Calculated properties

| Crystal | Space group | System | Functional | Remark | Result |
|---|---|---|---|---|---|
| Rh_Ti substitutional defect in amorphous Ru50Ti50 | - | mean over sites | RPBE on r²SCAN geometries | the same calculation in r2SCAN missed its lab check; a learned potential made the glass; only 1 site gave a value; sites were chosen for an easy hop of the host's atom | ΔQ relative to Ti self-diffusion (ΔEm − Eb, vacancy mechanism, Eb > 0 for attraction) 0.02 eV |
| magnesium monoxide | Fm-3m, No. 225 | in shear on (110) along [001], other stresses relaxed | r²SCAN | - | shear force per unit deformed area at 21% shear strain 32.7 GPa; shear force per unit deformed area at 24.5% shear strain 37.5 GPa; shear force per unit deformed area at 28% shear strain 41.6 GPa |
| N substituting for one Al atom at a depth of 4.2 Å in Al/Ru-terminated RuAl(110) | - | N relaxes off the site | rev-vdW-DF2 | this method missed its lab check on pure metals | N-on-Al defect formation energy E_f (chemical potentials: gas-phase NH3 − 3/2 H2 for N, elemental solid for Al) 4.42 eV |
| gas-phase reaction cyclo[CH2CH2CH2CH2CH2] → cyclo[CH2CH2CH2CHCH] + H2 | - | - | rev-vdW-DF2//PBE0-D3(BJ) | not checked against measurements | reaction enthalpy at 298 K 101.0 kJ mol⁻¹ |
| gas-phase addition of SiH2Cl2 to MoO2Br2 to form MoO(SiH2ClO)Br2Cl | - | - | transition-state theory with Eckart tunneling on PBE0-D3(BJ)//ωB97X-D3(BJ) | not checked against measurements; may be far slower at low pressure | base-10 logarithm of the limiting high-pressure rate constant k∞ in cm³ molecule⁻¹ s⁻¹ at 100 °C -25.1; base-10 logarithm of the limiting high-pressure rate constant k∞ in cm³ molecule⁻¹ s⁻¹ at 200 °C -23.0; base-10 logarithm of the limiting high-pressure rate constant k∞ in cm³ molecule⁻¹ s⁻¹ at 300 °C -21.7; base-10 logarithm of the limiting high-pressure rate constant k∞ in cm³ molecule⁻¹ s⁻¹ at 400 °C -20.7 |
| aqueous deprotonation reaction [Cd(NO3)(H2O)5]⁺ → [Cd(NO3)(OH)(H2O)4] + H⁺ | - | ligand, in any protonation state: nitrate | LC-ωPBE-D3(BJ)/SMD//B3LYP-D4 with no outer waters and a literature proton hydration energy | the same calculation in ωB97M-V/SMD missed its lab check; the method's mean absolute error on like measurements is 4.1 log units | −log₁₀ Ka (T = 25 °C) 14.8 |
| non-crystalline InGaZnO4 formed by cooling at 3 kelvin per picosecond | - | O atom (bonded to 1 In, 1 Ga and 2 Zn; 2.88 Å from the defect) at an O vacancy (charge +2; the missing O was bonded to 1 In, 1 Ga and 2 Zn; nearest metals Zn at 2.1 Å, Zn at 2.3 Å, In at 2.5 Å, Zn at 3.0 Å and Ga at 3.1 Å) | r²SCAN | such values missed their lab check; a learned potential made the glass; includes a lasting rearrangement of the glass; the sign means little, as η is near 1 | ¹⁷O C_Q -1.91 MHz; EFG asymmetry parameter η 0.93 |
| substrate-free alpha-Al2O3 film (R-3c corundum) with (01-12) orientation and 8 layers of cations | - | indexed on a 4.8 × 4.8 × 13.0 Å cell, with 3 H2O taken up on each face per 24 Å² cell | r²SCAN+rVV10 | the same calculation in HSE06 missed its lab check; some molecules are loosely bound and turn easily; sensitive to the arrangement of H; the k-mesh can miss a band edge | ionization energy from the bulk VBM averaged over both surfaces 6.29 eV |
| gaseous MoCl(PMe3)2⁺ | - | quintet, cation of: chlorobis(trimethylphosphine)molybdenum | ωB97X-D3(BJ) | - | lowest Hirshfeld spin population on one trimethylphosphine ligand 0.18; highest Hirshfeld spin population on one trimethylphosphine ligand 0.19 |
| gaseous Se(OMe) | - | name: methoxoselenium | binary-encounter-Bethe (BEB) theory on Hartree-Fock orbitals with an ωB97M-V threshold | not checked against measurements | total electron ionization cross section at 10 eV 0.160 Å²; total electron ionization cross section at 12 eV 0.655 Å²; total electron ionization cross section at 15 eV 1.54 Å²; total electron ionization cross section at 20 eV 3.17 Å²; total electron ionization cross section at 30 eV 5.64 Å²; total electron ionization cross section at 50 eV 7.66 Å² |
| Ga on Al's site near the interface of amorphous Al2O3 on amorphous InGaZn4O7 | - | 0.1 Å into the amorphous InGaZn4O7 from interface 1, at a site bonded to 5 O | TASK | one site in one model; shallow levels aren't counted | only stable charge state within the gap of amorphous InGaZn4O7 0.00 e |
| SiF adlayer on the Ir(211) surface | - | 1.09 nm² cell | r²SCAN+rVV10//rev-vdW-DF2 | at best metastable in rev-vdW-DF2 | adsorbate formation energy, averaged over all adsorbates at 11.9/nm², with respect to HF(g), SiH4(g) and H2(g) -3.09 eV |
| tetragonal (P42/nmc) Hf0.5Zr0.5O2 with Be on 3.12% of the cation sites and compensating vacancies on 1.56% of the O sites | - | clamped to the polar phase's (001) plane at -2% biaxial strain, in its own lowest orientation, one quasi-random Zr16Hf15BeO63 cell | DFT-LDA | the same calculation in r2SCAN+rVV10 missed its lab check | average clamped static dielectric constant 36.7; strain-clamped static relative permittivity normal to the film, fourfold axis perpendicular to the film normal 48.7; minimum principal value of the static relative permittivity tensor at fixed strain 20.5; intermediate principal value of the clamped static dielectric tensor 40.6; largest principal static εr at constant strain 48.9 |
| 3C-SiC (F-43m) with Bi on 6.25% of the C sites (3.0×10²¹ cm⁻³) | - | periodic array of neutral dopants, at the undoped r2SCAN lattice, no spin-orbit coupling | r²SCAN | not checked against measurements; the valence band edge is ill-defined | calculated centre of gravity of the impurity band in the band gap above the top of the valence band 0.42 eV; calculated in-gap impurity band minimum (energy above the VBM) 0.03 eV; calculated high-energy edge of the impurity band in the forbidden gap, measured from the top of the valence band 0.85 eV; degree of filling of the impurity band in the forbidden gap 100 %; Bi site-projected character of the impurity band (IB) within the bandgap 30 %; projection of the in-gap impurity band onto the atoms adjacent to Bi 15 % |
| rutile tin(IV) oxide | P4_2/mnm, No. 136 | point defect Si_{Sn}, neutral, 1e20 defects/cm³ | HSE06 (partly with r²SCAN force constants) + T-matrix and Boltzmann transport | the same calculation in r2SCAN missed its lab check | lattice thermal conductivity perpendicular to the c axis at 300 K 34.2 W/(m K); phonon thermal conductivity parallel to the c-axis at T = 300 K 48.6 W/(m K) |
| ZnO | P63mc | wurtzite structure, in tension along [2-1-10], other stresses relaxed | GGA-PBEsol | the same calculation in r2SCAN missed its lab check | ideal tensile strength (first maximum of the true stress) 16.1 GPa |
| gaseous RhF(NH2) | - | name: amidofluororhodium | PBE0-D3(BJ)//ωB97X-D3(BJ) | not checked against measurements; a ground state's spin is unsure | vertical ionisation energy (VIE) 9.23 eV; adiabatic ionization potential 9.04 eV; EA_vert 1.76 eV; EA_ad 1.85 eV |
| gaseous TiCl3(NC4H8) | - | name: trichloro(pyrrolidino)titanium | r²SCAN-D4//ωB97X-D3(BJ) | not checked against measurements | vertical ionisation energy (VIE) 8.77 eV; EA_vert 1.15 eV; EA_ad 1.71 eV; vertical detachment energy of the anion 2.08 eV |
| Si(100)(2×1)-Cl, one Cl atop each dimer atom | - | etch step Cl2(g) → Cl (held as an anion, near the surface but with no covalent bond to it) + Cl (on a further Si and a further Si), with the surface's Si-Si parted (the first reaction of Cl2 near the Ge-Si back bond of (*Si)2(*SiCl)GeCl; Ge in place of the reacting Si atom), 1.18 nm² cell | r²SCAN+rVV10 | this method missed its lab check on barriers; another bond may react more easily | reaction barrier with respect to the adsorbed reactant 0.80 eV; saddle-point energy relative to the separated reactants 0.60 eV; Ea,rev 0.39 eV; largest cumulative energy rise between any state and a later one on the reaction pathway 0.80 eV |
| CH2CHCHCHO_ads on rhodium (211) | - | - | rev-vdW-DF2 | - | net QTAIM charge on the adsorbate -0.39 e; ΔWF on adsorption, 1.07 nm² per adsorbate -0.31 eV; highest harmonic wavenumber of the adsorbate 3088 cm⁻¹ |
| CoSi2(111) (bare, Si-Co-Si termination) | - | Mo atom (in F4Mo; bonded to 4 F, and to Co of the surface) of reacted MoF6 (split into F4Mo (on Co and Si) and 2 × F (on Si)), coverage 0.91 per nm² | PBEsol ΔSCF on r²SCAN+rVV10 geometries | not checked against measurements; other products may be lower; less sure for a transition metal in a compound | ΔEB(Mo 3d5/2) relative to Mo bound to 6 F in MoF6(g), with the adsorbate-free work function φ added to the Fermi-referenced EB -7.88 eV |
| the gas-phase dissociative electron attachment e⁻ + PClBr2 → PBr2⁻ + Cl | - | - | PBE0-D3(BJ)//ωB97X-D3(BJ) | not checked against measurements | 0 K thermochemical limit for the reaction 1.49 eV |
| In-Ga-Zn oxide (amorphous, 3:1:1 metal atomic ratio) | - | In atom (bonded to 6 O; 3.88 Å from the defect) at an O vacancy holding one H (charge +1; as H on metal; the missing O was bonded to 1 In and 3 Zn; nearest metals Zn at 2.0 Å, Zn at 2.1 Å, Zn at 2.4 Å, In at 2.5 Å and In at 3.0 Å) | LAK on r²SCAN geometries | such values missed their lab check, which had only other elements; a learned potential made the glass; the sign means little, as η is near 1 | indium-115 quadrupolar coupling C_Q -179 MHz |
| dissociation of adsorbed SiH4 into SiH3* and H* on Si-terminated t-MoSi2(112) (tetragonal) | - | - | RPBE//rev-vdW-DF2 | the reactant is unbound in this method, so this means little | energy barrier for the surface reaction from the adsorbed initial state 0.60 eV |